When Ca2MgSn2S5 (R-3m) is calculated with r2SCAN+rVV10, the rigidity modulus is 36 GPa and the Young modulus is 92 GPa.
When Cu2B4O7 (I4_1cd) is calculated with r2SCAN+U, the enthalpy of formation is -2.1 eV per atom.